First-principles data

Compound; Symmetry; Functional; Result
Pt2PdSi; Cmcm, No. 63; DFT (r2SCAN); "first-neighbor distance r(Pt–Si) 2.45 angstrom; first-neighbor distance r(Pd–Si) 2.59 angstrom"
K4La3YS8; R-3m, No. 166; r2SCAN+rVV10; "first-neighbor distance r(Y–S) 2.80 angstrom; first-neighbor distance r(La–S) 2.89 angstrom; first-neighbor distance r(K–S) 3.19 angstrom"
Rb5CuSb2; R-3m; r2SCAN+rVV10; "first-neighbor distance r(Cu–Sb) 2.48 angstrom; first-neighbor distance r(Rb–Cu) 3.62 angstrom; first-neighbor distance r(Rb–Sb) 3.65 angstrom; distance between nearest rubidium atoms 3.81 angstrom"
Nb9Co4Ge; I4/mcm, No. 140; DFT (r2SCAN); "distance between nearest cobalt atoms 2.52 angstrom; distance between nearest niobium atoms 2.52 angstrom; distance between nearest germanium atoms 2.54 angstrom"
Pd8CuSi2; Immm; DFT (r2SCAN); "first-neighbor distance r(Pd–Si) 2.51 angstrom; first-neighbor distance r(Pd–Cu) 2.57 angstrom"
RbAgGeF6; P312, No. 149; DFT (r2SCAN); "first-neighbor distance r(Ge–F) 1.81 angstrom; first-neighbor distance r(Ag–F) 2.45 angstrom; first-neighbor distance r(Rb–F) 2.82 angstrom"
Ce3PN5; I4/mcm; DFT (r2SCAN); "first-neighbor distance r(P–N) 1.65 angstrom; first-neighbor distance r(Ce–N) 2.41 angstrom"
Pb2HgCl4; C2/m, No. 12; r2SCAN+rVV10; "first-neighbor distance r(Pb–Cl) 2.78 angstrom; first-neighbor distance r(Pb–Hg) 3.29 angstrom"
La2RhCuGe4; Amm2, No. 38; DFT (r2SCAN); "first-neighbor distance r(Cu–Ge) 2.38 angstrom; first-neighbor distance r(Rh–Ge) 2.43 angstrom; first-neighbor distance r(La–Ge) 3.20 angstrom"
YMnPdSi2; I-4m2; DFT (r2SCAN); "distance between nearest silicon atoms 2.34 angstrom; first-neighbor distance r(Mn–Si) 2.47 angstrom; first-neighbor distance r(Pd–Si) 2.47 angstrom; first-neighbor distance r(Y–Si) 3.09 angstrom"
YCoIn4; Cmcm, No. 63; DFT (r2SCAN); "first-neighbor distance r(Co–In) 2.57 angstrom; distance between nearest indium atoms 2.94 angstrom; first-neighbor distance r(Y–In) 3.23 angstrom"
Ba4HfNb9O18; P4/mmm, No. 123; DFT (r2SCAN); "first-neighbor distance r(Nb–O) 1.97 angstrom; first-neighbor distance r(Hf–O) 2.08 angstrom; first-neighbor distance r(Ba–O) 2.86 angstrom"
KCuAlF6; Pnma; DFT (r2SCAN); "first-neighbor distance r(Al–F) 1.79 angstrom; first-neighbor distance r(Cu–F) 1.87 angstrom; first-neighbor distance r(K–F) 2.80 angstrom"
K2Li12Te7; P-3, No. 147; DFT (r2SCAN); "first-neighbor distance r(Li–Te) 2.72 angstrom; first-neighbor distance r(K–Te) 3.57 angstrom"
lanthanum ditelluride; Immm, No. 71; r2SCAN+rVV10; "distance between nearest tellurium atoms 2.77 angstrom; first-neighbor distance r(La–Te) 3.16 angstrom"
Ba2GdTaO6; Fm-3m; DFT (r2SCAN); "first-neighbor distance r(Ta–O) 1.99 angstrom; first-neighbor distance r(Gd–O) 2.27 angstrom; first-neighbor distance r(Ba–O) 3.02 angstrom"